When ordered ZnSi₀.₂₅Ge₀.₇₅As₂ [C2] is calculated with DFT-r2SCAN, the volume per atom is 22.4 A^3/atom. When AgBr₆Cs₂Pb [I4/m] is calculated with DFT-HSE06, the volume per atom is 36.2 A^3/atom. We ran PET-OMat-S (machine-learned potential) on AgBPt₂ [P2₁/m] and found that its volume per atom is 14.1 A^3/atom. When Hf4TaNb2C7 [Cm] is calculated with rev-vdW-DF2, the volume per atom is 11.8 A^3/atom.